Relaxed structures from a DFT study of a Si dangling bond (backed by three Si) near the interface of SiO2 on Si0.75Ge0.25(001) strained to Si

They can include metastable forms and reference structures, such as a clean host or a free molecule. Learned potentials proposed many of the starting structures, and made any amorphous part.

A reaction's end (Ge20H6O69Si113, charge -1, net moment 1 μB), relaxed in HSE06:
208
Lattice="10.8886 0 0 0 10.8886 0 0.5327 0.1803 30.2467" pbc="T T T"
O 2.837 8.201 0.169
O 8.338 2.72 0.271
Si 1.683 7.109 0.627
Si 1.309 1.285 0.736
Si 4.428 4.132 0.659
Si 3.953 9.32 0.663
Si 7.267 1.576 0.792
Si 7.485 7.391 0.805
Si 9.171 9.116 0.778
Si 9.452 3.783 0.872
Si 2.84 5.427 1.87
Si 2.838 0.034 1.997
Si 8.341 5.528 2.001
Si 0.114 8.207 1.991
Si 5.6 8.211 1.967
Si 5.696 2.778 2.073
Si 8.308 10.856 2.116
Si 0.063 2.606 2.194
Si 4.224 1.413 3.337
Si 1.525 4.07 3.325
Si 4.22 6.79 3.28
Si 7.016 4.156 3.418
Si 9.717 6.815 3.396
Si 1.487 9.552 3.368
Si 6.872 9.556 3.425
Si 9.623 1.287 3.539
Si 2.891 2.766 4.714
Si 2.887 8.175 4.664
Si 8.313 8.194 4.71
Si 8.322 2.764 4.788
Ge 0.154 5.405 4.766
Ge 5.543 5.451 4.757
Ge 5.516 10.913 4.796
Ge 0.132 10.822 4.854
Ge 1.551 6.835 6.138
Si 4.162 9.5 6.149
Ge 1.535 1.404 6.159
Ge 6.941 1.416 6.183
Si 4.197 4.08 6.165
Si 9.67 4.058 6.188
Ge 6.962 6.851 6.155
Si 9.614 9.475 6.198
Si 5.548 2.759 7.548
Si 2.877 5.439 7.543
Si 8.312 5.424 7.519
Si 5.545 8.197 7.528
Si 11.004 8.15 7.526
Si 2.853 10.867 7.53
Si 8.298 10.88 7.543
Si 11.016 2.726 7.558
Si 4.186 1.382 8.864
Si 9.636 1.372 8.907
Si 1.52 4.065 8.889
Si 6.957 4.078 8.89
Si 4.204 6.834 8.902
Si 9.65 6.793 8.874
Si 1.483 9.506 8.875
Si 6.923 9.532 8.89
Si 8.295 8.158 10.205
Si 2.882 2.734 10.258
Si 8.299 2.742 10.277
Ge 5.569 5.43 10.273
Ge 11 5.399 10.258
Si 2.848 8.198 10.26
Ge 10.988 10.848 10.276
Ge 5.523 10.905 10.259
Si 9.59 9.464 11.633
Ge 1.529 1.363 11.662
Ge 6.891 1.414 11.697
Si 4.215 4.059 11.679
Si 9.649 4.058 11.689
Ge 1.513 6.79 11.665
Ge 6.972 6.829 11.682
Si 4.155 9.564 11.668
Si 11.028 2.712 13.022
Si 2.909 5.419 13.049
Si 10.926 8.103 12.993
Si 5.541 8.23 12.974
Si 8.222 10.808 12.97
Si 5.521 2.776 13.145
Si 8.327 5.421 13.074
Si 2.851 10.894 13.117
Si 9.604 1.28 14.226
Si 4.257 6.88 14.35
Si 1.412 9.428 14.301
Si 1.546 4.046 14.377
Si 6.865 9.517 14.404
Si 4.168 1.414 14.54
Si 6.966 4.127 14.477
Si 9.63 6.797 14.472
Si 10.88 10.743 15.566
Si 8.362 2.639 15.663
Si 2.797 8.149 15.682
Ge 11.08 5.404 15.775
Ge 5.759 5.734 15.82
Si 8.245 8.204 15.779
Si 3.003 2.965 15.918
Ge 5.566 10.908 15.881
O 1.042 0.854 16.329
Si 10.058 3.615 16.936
Si 7.288 1.158 17.119
Si 4.191 4.593 17.052
Si 1.801 6.561 17.091
Si 3.95 9.6 17.08
Si 9.391 9.743 17.055
Si 0.788 2.012 17.428
O 2.295 2.622 17.418
Ge 6.92 7.171 17.489
O 3.012 5.595 17.625
O 8.355 10.899 17.62
H 3.021 10.522 17.788
O 5.008 3.974 18.321
H 9.617 3.995 18.29
O 6.799 2.018 18.421
O 1.083 7.201 18.407
O 9.975 8.953 18.374
Si 5.328 8.563 18.607
O 11.185 1.273 18.782
Si 6.305 3.407 19.082
O 7.531 4.475 19.15
Si 10.618 7.673 19.134
O 9.577 6.421 19.189
Si 7.997 6.027 19.372
O 5.919 9.855 19.456
O 4.754 7.542 19.769
Si 10.908 1.27 20.363
O 5.821 3.112 20.58
O 11.038 8.163 20.619
O 9.322 1.206 20.738
O 0.654 2.624 20.938
Si 5.632 10.417 20.949
O 4.638 0.796 21.016
O 7.747 6.323 20.967
O 0.687 10.8 20.956
O 3.244 2.973 21.254
Si 4.571 7.683 21.374
Si 4.707 2.352 21.455
Si 10.924 9.454 21.579
O 7.032 10.903 21.565
O 1.593 4.979 21.661
O 3.051 7.273 21.734
Si 8.585 0.26 21.839
Si 1.778 3.36 21.819
O 4.928 9.213 21.783
O 9.344 9.722 21.834
O 5.54 6.704 22.207
Si 7.03 6.125 22.409
Si 2.335 6.091 22.569
O 6.981 4.569 22.871
O 5.216 2.539 22.981
O 0.773 9.174 22.977
O 8.733 0.943 23.286
O 1.53 2.838 23.323
O 3.474 5.27 23.368
O 7.738 6.965 23.6
O 1.34 6.723 23.664
Si 6.202 3.507 23.824
H 1.966 3.259 24.068
Si 0.668 8.099 24.172
O 10.028 7.788 24.502
Si 8.097 1.218 24.735
O 7.21 2.567 24.659
O 5.331 4.349 24.896
Si 3.926 5.129 24.901
Si 8.597 7.242 24.944
O 7.193 10.823 25.178
O 1.384 8.678 25.477
O 2.745 4.236 25.566
O 4.078 6.582 25.569
O 9.334 1.473 25.739
O 8.757 5.847 25.761
O 7.953 8.386 25.899
O 5.444 8.846 25.977
H 2.854 10.628 26.11
Si 6.886 9.576 26.177
O 0.772 2.708 26.409
Si 4.549 7.673 26.669
Si 2.151 9.464 26.661
Si 10.164 2.255 26.877
Si 2.044 3.589 26.872
O 9.367 3.633 27.213
Si 8.99 5.214 27.236
O 3.239 8.406 27.274
O 3.139 2.648 27.584
O 5.318 4.168 27.666
O 6.927 10.204 27.672
O 1.632 4.794 27.847
O 5.399 6.846 27.779
O 1.083 9.974 27.762
O 10.203 6.044 27.941
O 5.377 1.465 28.002
O 10.346 1.195 28.09
O 7.615 5.394 28.053
Si 4.586 2.845 28.274
Si 6.037 5.464 28.348
Si 6.163 0.254 28.755
Si 0.59 5.549 28.822
Si 11.036 10.789 28.804
O 9.946 9.773 29.442
O 1.4 6.744 29.539
H 7.735 7.327 29.618
O 5.12 10.215 29.569
O 7.232 0.962 29.723
O 4.429 3.158 29.85
O 10.912 4.481 29.876
O 5.79 5.379 29.948
H 2.399 2.43 30.034
O 1.007 0.388 30.069

A reaction's end (Ge20H6O69Si113, charge -1, net moment 1 μB), relaxed in HSE06:
208
Lattice="10.8886 0 0 0 10.8886 0 0.5327 0.1803 30.2467" pbc="T T T"
O 2.854 8.165 0.167
O 8.329 2.713 0.272
Si 7.327 7.224 0.468
Si 1.754 7.034 0.636
Si 8.785 9.098 0.567
Si 1.267 1.208 0.705
Si 4.423 4.095 0.66
Si 3.988 9.272 0.67
Si 7.249 1.58 0.792
Si 9.435 3.792 0.865
H 10.325 8.77 1.116
Si 2.879 5.382 1.896
Si 8.297 5.577 1.922
Si 5.667 8.139 1.916
Si 2.846 10.893 1.972
Si 5.695 2.767 2.079
Si 8.283 10.85 2.097
Si 0.076 2.601 2.157
Si 0.324 8.028 2.208
Si 4.219 1.395 3.329
Si 1.524 4.048 3.325
Si 4.257 6.787 3.272
Si 7.038 4.167 3.387
Si 9.656 6.764 3.4
Si 6.859 9.525 3.39
Si 1.562 9.574 3.44
Si 9.646 1.266 3.5
Si 2.895 2.751 4.715
Si 2.938 8.15 4.696
Si 8.307 8.196 4.703
Si 8.338 2.751 4.753
Ge 0.158 5.388 4.76
Ge 5.564 5.438 4.752
Ge 5.525 10.897 4.775
Ge 0.133 10.823 4.864
Ge 1.557 6.82 6.136
Ge 1.542 1.399 6.169
Ge 6.951 1.41 6.159
Si 9.675 4.039 6.182
Si 4.21 4.071 6.157
Ge 6.971 6.843 6.155
Si 4.194 9.499 6.167
Si 9.618 9.463 6.196
Si 5.562 2.75 7.539
Si 2.888 5.428 7.541
Si 8.323 5.413 7.516
Si 11.012 8.142 7.525
Si 5.566 8.189 7.541
Si 2.864 10.859 7.535
Si 8.303 10.877 7.535
Si 0.134 2.722 7.564
Si 4.199 1.379 8.863
Si 9.641 1.365 8.905
Si 1.53 4.06 8.892
Si 6.965 4.072 8.885
Si 4.211 6.828 8.902
Si 9.659 6.785 8.873
Si 1.492 9.498 8.875
Si 6.94 9.528 8.895
Si 8.309 8.153 10.209
Si 2.893 2.728 10.259
Si 8.306 2.738 10.275
Ge 5.578 5.424 10.272
Ge 11.011 5.396 10.26
Si 2.857 8.191 10.261
Ge 10.995 10.841 10.275
Ge 5.534 10.901 10.26
Si 9.6 9.459 11.638
Ge 1.536 1.359 11.661
Ge 6.9 1.413 11.698
Si 4.222 4.056 11.68
Si 9.656 4.054 11.688
Ge 1.522 6.789 11.67
Ge 6.98 6.825 11.682
Si 4.163 9.56 11.668
Si 11.036 2.709 13.02
Si 10.936 8.101 12.996
Si 5.548 8.227 12.974
Si 8.23 10.805 12.97
Si 5.53 2.775 13.146
Si 2.917 5.416 13.05
Si 8.334 5.419 13.074
Si 2.858 10.892 13.116
Si 9.611 1.28 14.225
Si 1.421 9.427 14.303
Si 1.552 4.044 14.378
Si 4.263 6.88 14.35
Si 6.872 9.516 14.403
Si 4.174 1.414 14.538
Si 6.973 4.127 14.477
Si 9.636 6.796 14.472
Si 10.887 10.743 15.566
Si 8.37 2.639 15.662
Si 2.804 8.149 15.684
Ge 11.087 5.406 15.775
Ge 5.764 5.735 15.821
Si 8.25 8.204 15.779
Si 3.009 2.965 15.919
Ge 5.573 10.909 15.878
O 1.046 0.856 16.331
Si 10.064 3.618 16.936
Si 7.295 1.16 17.12
Si 4.196 4.594 17.053
Si 1.806 6.562 17.095
Si 3.957 9.604 17.077
Si 9.396 9.745 17.054
Si 0.792 2.015 17.428
O 2.3 2.622 17.419
Ge 6.923 7.175 17.491
O 3.017 5.595 17.627
O 8.36 10.899 17.619
H 3.027 10.526 17.782
O 5.013 3.975 18.322
H 9.621 3.998 18.289
O 6.807 2.022 18.421
O 1.088 7.201 18.411
O 9.982 8.956 18.372
Si 5.332 8.572 18.608
O 11.184 1.279 18.782
Si 6.312 3.41 19.083
Si 10.623 7.678 19.137
O 7.536 4.48 19.15
O 9.581 6.426 19.194
Si 8.001 6.032 19.374
O 5.919 9.866 19.457
O 4.752 7.553 19.768
Si 10.909 1.281 20.363
O 5.828 3.115 20.582
O 11.039 8.173 20.621
O 9.324 1.22 20.743
O 0.658 2.637 20.932
Si 5.632 10.428 20.949
O 4.638 0.806 21.019
O 7.744 6.332 20.966
O 0.69 10.812 20.956
O 3.248 2.992 21.247
Si 4.568 7.694 21.372
Si 4.707 2.363 21.454
Si 10.926 9.466 21.58
O 7.033 10.914 21.564
O 1.589 4.994 21.66
O 3.046 7.289 21.732
Si 8.586 0.273 21.842
Si 1.781 3.376 21.813
O 4.93 9.223 21.783
O 9.348 9.736 21.837
O 5.535 6.711 22.203
Si 7.026 6.135 22.407
Si 2.329 6.108 22.568
O 6.978 4.579 22.871
O 5.209 2.555 22.982
O 0.779 9.19 22.977
O 8.727 0.955 23.291
O 1.536 2.851 23.317
O 3.47 5.286 23.364
O 7.729 6.978 23.598
O 1.337 6.74 23.666
Si 6.196 3.522 23.826
H 1.968 3.276 24.062
Si 0.661 8.116 24.172
O 10.017 7.81 24.487
Si 8.085 1.229 24.738
O 7.202 2.581 24.661
O 5.327 4.37 24.895
Si 3.921 5.15 24.898
Si 8.59 7.261 24.939
O 7.176 10.836 25.175
O 1.362 8.695 25.485
O 2.739 4.259 25.562
O 4.064 6.605 25.562
O 9.319 1.483 25.748
O 8.763 5.871 25.761
O 7.94 8.404 25.89
O 5.427 8.857 25.994
Si 6.871 9.589 26.177
H 2.812 10.65 26.156
O 0.755 2.748 26.391
Si 4.528 7.683 26.678
Si 2.119 9.47 26.684
Si 10.155 2.284 26.869
Si 2.031 3.617 26.865
O 9.354 3.654 27.208
Si 8.977 5.236 27.237
O 3.214 8.413 27.283
O 3.114 2.66 27.573
O 5.297 4.164 27.675
O 6.916 10.224 27.668
O 1.631 4.827 27.845
O 5.36 6.841 27.788
O 1.042 9.958 27.792
O 5.342 1.461 28.015
O 7.59 5.396 28.03
O 10.192 6.057 27.953
O 10.363 1.235 28.089
Si 4.556 2.846 28.277
Si 6.019 5.467 28.351
Si 6.141 0.253 28.757
Si 0.575 5.551 28.831
Si 10.967 10.788 28.795
O 9.783 9.801 29.317
O 1.37 6.738 29.592
O 5.113 10.199 29.572
O 7.212 0.961 29.726
H 2.361 2.252 29.912
O 4.373 3.145 29.856
O 10.905 4.455 29.858
O 5.766 5.347 29.947
O 0.869 0.298 30.139
